Calculated properties

Q: What does RPBE give for the (110) surface plane of Ag7Ca2 [Cmcm, #63] (remark: on (110), next to Ag and Ca)?
A: The dissociation barrier of adsorbed N2 (RPBE) is 4.18 eV, the RPBE activation energy for N2 dissociation from the gas phase is 4.05 eV, the final-state energy EFS for N2 dissociation (adjacent fragments, RPBE) is 3.12 eV and the RPBE energy of the N2 dissociation transition state relative to the gas-phase molecule and clean surface is 4.047 eV.

Task: estimate the RPBE result for the (0001) surface plane of CuLi2P [P63/mmc, #194] (remark: on (0001), next to Cu, Li and P).
Answer: dissociation barrier of adsorbed N2 (RPBE) 3.97 eV, RPBE activation energy for N2 dissociation from the gas phase 3.81 eV, final-state energy EFS for N2 dissociation (adjacent fragments, RPBE) 2.29 eV and RPBE energy of the N2 dissociation transition state relative to the gas-phase molecule and clean surface 3.808 eV

Q: What does RPBE give for the (0001) surface plane of IrRu [P-6m2, #187] (remark: on the Ru side of (0001), next to Ru)?
A: The dissociation barrier of adsorbed N2 (RPBE) is 1.88 eV, the RPBE activation energy for N2 dissociation from the gas phase is 1.50 eV, the final-state energy EFS for N2 dissociation (adjacent fragments, RPBE) is 0.44 eV and the RPBE energy of the N2 dissociation transition state relative to the gas-phase molecule and clean surface is 1.5 eV.

Q: What does RPBE give for the (01-18) surface of Ti4C2ON [R-3m] (remark: on (01−18), next to C and Ti)?
A: The dissociation barrier of adsorbed N2 (RPBE) is 2.02 eV, the RPBE activation energy for N2 dissociation from the gas phase is 1.79 eV, the final-state energy EFS for N2 dissociation (adjacent fragments, RPBE) is -0.17 eV and the RPBE energy of the N2 dissociation transition state relative to the gas-phase molecule and clean surface is 1.789 eV.